Simulation summary

formula & space group & system & theory & remark & result \\
\hline
Cu replacing Ga near the interface of an amorphous SiO$_{2}$ layer on amorphous InGaZnO$_{4}$ & - & 2.8 Å from interface 1 on the amorphous InGaZnO$_{4}$ side & HISS & one site in one model; the glass itself may hold the carrier; includes a wider rearrangement of the stack & E$_{t}$ − E$_{v}$ (-1/-2), a-InGaZnO$_{4}$ 3.47 eV \\
perovskite-type SrTiO$_{3}$/SrHfO$_{3}$ superlattice with (001) interfaces & - & 2/2 period, free-standing, orthorhombic Pmc2_1, a$_{pc}$ ≤ b$_{pc}$ & r2SCAN+rVV10 & not checked against measurements; omits the quantum motion that keeps real SrTiO3 non-polar & average a-axis polar displacement of titanium atoms 0.123 angstrom; polar displacement parallel to b averaged over titanium sites 0.123 angstrom; c component of the average Ti polar displacement 0.000 angstrom \\
monoclinic ZrO$_{2}$ & - & C$_{O}$–Sc$_{Zr}$ complex, charge 0, spin 1/2, on the O site with 3 Zr at a mean 2.09 Å, about C1 symmetry, nucleus: Zr with 6 O at 2.04 to 2.34 Å and 1 C at 2.41 Å, 2.41 Å from the atom with the most spin & PBEsol on HSE06 geometries & this charge is never the stable one & C$_{Q}$(⁹¹Zr) -29.5 MHz; N↑ − N↓ in the atom's Voronoi cell 0.053 electrons \\
amorphous In-Ga-Zn oxide (In:Ga:Zn = 2:1:1) & - & O atom (bonded to 1 In, 1 Ga and 1 Zn; 3.14 Å from the defect) at an O vacancy with one H 2.9 Å away (charge -1; as H on metal; the missing O was bonded to 2 In, 1 Ga and 1 Zn; the metals nearest to the vacant site are Ga at 1.6 Å, In at 1.9 Å, Zn at 2.3 Å, In at 2.3 Å and Zn at 3.0 Å) & r²SCAN & not checked against measurements; a learned potential made the glass; it may ionize in a larger cell; metals trap two of the electrons, and in HSE06 such forms are almost never as stable as charge +1; without the cell's charged background, about 0.2 eV higher per unit of positive charge; with the core hole its sign may differ & initial-state contribution to the O 1s binding energy shift from the average over O atoms in the defect-free film 0.23 eV; initial-state O 1s core-level binding energy shift relative to the same atom in the defect-free structure -0.06 eV \\
amorphous Ga-Zn oxide (Ga:Zn = 1:1) & - & Ga atom (bonded to 4 O; 3.75 Å from the defect) at an O vacancy with one H 2.2 Å away (charge -1; as H on metal; the missing O was bonded to 1 Ga and 3 Zn; the metals nearest to the vacant site are Ga at 1.5 Å, Zn at 1.7 Å, Zn at 1.8 Å, Zn at 2.0 Å and Ga at 3.3 Å) & LAK on r2SCAN geometries & such values missed their lab check; a learned potential made the glass; metals trap two of the electrons; the sign means little, as η is near 1 & ⁷¹Ga quadrupole coupling C_Q (eQV_zz/h) 21.0 MHz \\
cubic Ta & Im$\bar{3}$m & dissolved K & r²SCAN & this method missed its lab check on differences between solutes; may not be converged with the cell's size; this route is in doubt & equilibrium activation energy for diffusion by the vacancy mechanism, relative to its most stable site 2.93 eV \\
RuCp2 adsorbed on GaN(0001), with three Cl for every four top Ga atoms & - & intact molecule, surface coverage 0.95 nm^-2 & r2SCAN+rVV10 & the gap nearly closes, so it's sensitive to the cell and method; the slab has an unscreened polarization field & Bader net charge on the adsorbed molecule or its fragments 0.02 e; adsorbate-induced shift of the vacuum level -0.20 eV \\
reaction Ru(Me-amd)2(CO)2* → Ru(Me-amd)(CO)2* + Me-amd* on Ru(0001) precovered with 4.4 C2H5 per nm² & - & 1.59 nm² cell, Me-amd: N,N'-dimethylacetamidinate & rev-vdW-DF2 & this method missed its lab check on clean surfaces' barriers; the layer rearranges into a higher form than its reference, and a lower one may exist; the search may have missed a lower arrangement of the layer; DFT didn't follow the whole path & reaction barrier measured from the adsorbed reactant 0.42 eV; apparent activation energy relative to the gas-phase reactant -1.51 eV \\
alpha-Al$_{2}$O$_{3}$ & R$\bar{3}$c & Ni$_{i}$ center, charge +2, spin 1, about S6 symmetry, nucleus: Al with 6 O at 1.82 to 1.98 Å and 1 Ni at 2.24 Å, 2.24 Å from the atom with the most spin, mean of 2 alike & HSE & the isotropic part lacks core polarization & smallest-magnitude principal component of A(²⁷Al) -3.15 MHz; principal ²⁷Al hyperfine coupling of second-largest magnitude -6.49 MHz; principal ²⁷Al hyperfine coupling of largest magnitude -6.49 MHz \\
monoclinic (P21/c) HfO2 with Al on 6.25% of the cation sites and H on 3.12% of the anion sites & - & stress-free, one quasi-random Hf30Al2O62H2 cell & GGA-PBEsol & not checked against measurements & direction-averaged optical permittivity 4.89 \\
amorphous In-Ga-Zn oxide (In:Ga:Zn = 3:2:1) & - & In atom (neighbours O at 2.09, 2.12, 2.21, 2.33 and 2.45 Å; H at 1.85 Å; nearest metal Zn at 3.10 Å; 1.85 Å from the defect) at interstitial H (charge -1; as H on metal; nearest metals In at 1.9 Å, In at 1.9 Å, Zn at 2.3 Å, In at 2.7 Å and Ga at 3.3 Å) & r²SCAN & not checked against measurements; a learned potential made the glass; usually not the lowest form at this charge; without the cell's charged background, about 0.2 eV higher per unit of positive charge; with the core hole its sign may differ & initial-state contribution to the In 1s binding energy shift from the average over In atoms in the defect-free film 0.49 eV; initial-state In 1s core-level binding energy shift relative to the same atom in the defect-free structure 0.37 eV \\
rutile SnO$_{2}$ & P4$_{2}$/mnm & C$_{O}$ center, charge +3, spin 1/2, about C1 symmetry, nucleus: Sn with 5 O at 2.00 to 2.04 Å, 2.81 Å from the atom with the most spin & PBEsol on HSE06 geometries & this charge is never the stable one; a lower, rearranged state exists & N↑ − N↓ in the atom's Voronoi cell 0.055 electrons \\
heavily zinc-doped AlP (F-43m, 1.5×10²¹ dopant atoms/cm³ on 6.25% of the aluminum sites) & - & periodic dopants in charge state q = 0, undoped lattice parameters from r2SCAN, w/o SOC & r²SCAN & not checked against measurements & hole–dopant scattering potential (rms matrix element × cell volume) for states 0.81 Å⁻¹ apart and 0.16 eV from the band edge 80 eV Å³ \\
InAs (F-43m) with Sn on 6.25% of the As sites (1.1×10²¹ cm⁻³) & - & periodic array of neutral dopants, at the undoped r2SCAN+rVV10 lattice, no spin-orbit coupling & LAK on r2SCAN geometries & not checked against measurements & doping-induced valence band edge shift (aligned at the host cores) 0.335 eV; remaining spectral weight at the top of the valence band 77 %; tin character of the valence band edge 17 %; CBM shift upon doping, with host-core alignment 0.191 eV; unfolded spectral weight of the conduction band minimum 95 %; Sn character at the bottom of the conduction band 2.4 % \\
N on Si's site with added H near the interface of nitrided SiO2 on 4H-SiC(11-20) & - & 2.3 Å deep in the 4H-SiC, measured from interface 1 & HSE & one site in one model; includes a wider rearrangement of the stack; the passivant doesn't stay bonded at the defect; not checked against measurements & E$_{bind}$ of H (isolated-atom reference, positive = stable against loss of the atom), same charge 0 with and without the atom 3.26 eV; H removal energy referenced to the free atom at E$_{F}$ = (E$_{c}$ + E$_{v}$)/2 of 4H-SiC (positive if bound) 3.03 eV; E$_{b}$ vs. free H atom (E$_{F}$ = E$_{c}$ of 4H-SiC, > 0 if bound) 3.26 eV \\
hydroxylated bixbyite Y2O3(111), with 3.1 bridging OH per nm² & - & band of the antisymmetric C-H stretch of CH3 bonded to Si (6 modes per cell) at the reacting site after the step O-H* + SiMe3(NMe2) → O-SiMe3* + HNMe2, 1.9 nm² cell & r2SCAN+rVV10 & such values missed their lab check in r2SCAN+rVV10; the product may have lower forms & intensity-weighted mean harmonic frequency 3066 cm^-1; Morse-corrected vibrational frequency 2936 cm^-1; vibrational wavenumber in the harmonic approximation with hydrogen exchanged for deuterium 2267 cm^-1 \\
SiH$_{3}$ on nickel-terminated δ-Ni$_{2}$Si(100) (axes b < a < c) with a pre-existing CO coverage of 5.7 per nm² & - & 1.05 nm² surface supercell & RPBE//rev-vdW-DF2 & the same calculation in rev-vdW-DF2 missed its lab check on clean surfaces; the layer rearranges into a higher form than its reference, and a lower one may exist & energy of formation from SiH$_{4}$(g) and H$_{2}$(g) -0.47 eV; shift in adsorption energy vs. the clean surface (positive if weaker) 0.83 eV \\
amorphous indium-zinc oxide (1:5 In:Zn) & - & Zn atom (bonded to 4 O; 3.38 Å from the defect) at an O vacancy with one H 2.6 Å away (charge +1; as H on metal; the missing O was bonded to 1 In and 3 Zn; the metals nearest to the vacant site are Zn at 2.4 Å, Zn at 2.6 Å, Zn at 2.7 Å, In at 2.9 Å and Zn at 3.1 Å) & r²SCAN & not checked against measurements; a learned potential made the glass; includes a lasting rearrangement of the glass; without the cell's charged background, about 0.2 eV higher per unit of positive charge; with the core hole its sign may differ & initial-state contribution to the Zn 1s binding energy shift from the average over Zn atoms in the defect-free film 0.01 eV; initial-state Zn 1s core-level binding energy shift relative to the same atom in the defect-free structure 0.17 eV \\
amorphous indium-gallium oxide (1:2 In:Ga) & - & O atom (bonded to 2 In and 1 Ga; 3.78 Å from the defect) at interstitial H (charge +1; as a hydroxyl; nearest metals Ga at 2.4 Å, In at 2.6 Å, Ga at 3.1 Å, Ga at 3.2 Å and In at 3.2 Å) & r²SCAN & such values missed their lab check; a learned potential made the glass; includes a lasting rearrangement of the glass & ¹⁷O C_Q 4.31 MHz; asymmetry parameter of the nuclear quadrupole interaction 0.46 \\
OsAl & Pm-3m & Co on Al's site, rich limits set by the pure elements or spontaneous vacancies, ignoring other compounds & r²SCAN & not checked against measurements & heat of solution of bulk cobalt at the Os-rich limit 0.71 eV; heat of solution of bulk cobalt at the Al-rich limit 1.59 eV \\
amorphous indium-gallium oxide (3:1 In:Ga) & - & H atom (of a hydroxyl; nearest O at 0.971 and 2.57 Å; its O has In at 2.18 Å (which has 6 O), In at 2.20 Å (5 O), In at 2.33 Å (6 O)) at interstitial H (charge +1; as a hydroxyl; nearest metals In at 2.7 Å, In at 2.7 Å, In at 2.8 Å, Ga at 3.1 Å and In at 3.5 Å) & r²SCAN & such values missed their lab check, which had only other elements; a learned potential made the glass & ²H C_Q 0.286 MHz; asymmetry parameter of the nuclear quadrupole interaction 0.03 \\
PH$_{3}$ on AlN(10$\bar{1}$0) with every surface Al bonded to one F and every surface N bonded to one H & - & intact molecule, surface coverage 1.08 nm^-2 & ωB97M-V//r2SCAN+rVV10 & not checked against measurements & binding energy to the surface (negative if bound) -0.41 eV \\
one F atom on free-standing monolayer h-BN with a four-atom hole (one N and its three neighbours) whose 6 rim atoms each carry one H & - & where it lands & HSE06-D3(BJ) on r2SCAN+rVV10 geometries & - & calculated Γ–Γ electronic gap with 74 membrane atoms per supercell 0.92 eV \\
Cl loss from SiClN(CH$_{3}$)$_{2}$* to give SiN(CH$_{3}$)$_{2}$* and Cl* on the Si-terminated (210) facet of HfSi (axis convention b < c < a) & - & - & rev-vdW-DF2 & this method missed its lab check & reaction barrier measured from the adsorbed reactant 0.07 eV \\
a shorted capacitor of wurtzite Al0.86B0.14N (0001) between Cu(111) electrodes & - & 8 cation planes thick, ordered alloy with zigzag chains of the rarer cation, fcc Cu strained to fit the film, abrupt single-domain model, at the interface that the polarization points toward & r2SCAN+rVV10 & not checked against measurements; the electrode is strained by up to 6.1% & areal density of Al(film)–Cu(electrode) contacts 32.3 per nm²; minimum d(Al–Cu) across the interface (film Al, electrode Cu) 2.50 angstrom; average Al(film)–Cu(electrode) bond length 2.76 angstrom \\
CH3CC adsorbed on Al-terminated Ni2Al3(10-11) & - & - & optB88-vdW//rev-vdW-DF2 & the same calculation in rev-vdW-DF2 missed its lab check & energy of formation from CH$_{4}$(g) and H$_{2}$(g) 2.98 eV \\
wurtzite-type ZnO(0001) capacitor with C-terminated TiC(111) electrodes at zero bias & - & MFM stack with abrupt interfaces, single-domain FE of 8 cation layers, rock-salt-phase TiC strained to the FE lattice & PBEsol on r2SCAN+rVV10 geometries & not checked against measurements; the electrode is strained by up to 5.7%; an electrode reconstructed; sensitive to the k-mesh; a band edge is near the Fermi level in r2SCAN+rVV10, so carriers may spill into the film & electric field in the film perpendicular to the interfaces (positive in the polarisation direction) 4.4 MV/cm \\
P-4m2 phase of Si$_{3}$Ge with vanadium substituted for 2.08% of its silicon atoms (7.5×10²⁰ dopants per cm³) & - & ordered alloy, neutral dopants (periodic supercell), site neighbored by 2 Si and 2 Ge, pristine r2SCAN lattice, site symmetry mm2, spin-orbit coupling excluded & LAK on r2SCAN geometries & not checked against measurements; another form is close in energy, and other methods may prefer it; one dopant per cell can't show mixed charge states & no. of free carriers per dopant (host conduction or valence band) 0.00 \\
clean monoclinic HfO$_{2}$($\bar{1}$11) & - & reaction WCl5 → WCl4* + Cl* (dissociative adsorption), surface cell area 1.31 nm² & r2SCAN+rVV10 & - & change in activation energy on including ZPE, with the adsorbed state as the initial state 0.00 eV; zero-point vibrational energy (ZPVE) correction to the TS energy, relative to the separated reactants 0.04 eV; zero-point vibrational contribution to ΔE$_{ads}$ in the pre-reaction state 0.04 eV; change in zero-point energy from the separated reactants to the product 0.05 eV \\
amorphous gallium-zinc oxide (1:2 Ga:Zn) & - & O atom (bonded to 3 Zn; 3.40 Å from the defect) at an O vacancy (charge +2; the missing O was bonded to 2 Ga and 1 Zn; nearest metals Zn at 2.8 Å, Ga at 2.9 Å, Ga at 3.0 Å, Zn at 3.0 Å and Ga at 3.3 Å) & HSE06 on r2SCAN geometries & such values missed their lab check; a learned potential made the glass; includes a lasting rearrangement of the glass & ¹⁷O C_Q 4.30 MHz \\
amorphous In-Zn oxide (In:Zn = 1:2) & - & O atom (bonded to 3 In and 1 Zn at 2.12 to 2.28 Å), defect-free, quenched sample 6 & HSE06 on r2SCAN geometries & such values missed their lab check; a learned potential made the glass & ¹⁷O C_Q -2.95 MHz \\
cubic PtAl & P2$_{1}$3 & antisite disorder, S$_{LRO}$ = 0.00, versus 1 for the ordered crystal and 0 for random site occupancy, static ions, orientational average & r2SCAN + Kubo-Greenwood on PBEsol geometries & not checked against measurements; the lattice partly rebuilt itself on relaxing; a cell changed shape, which a film might not allow; not fully relaxed & residual electrical resistivity 136 μΩ·cm \\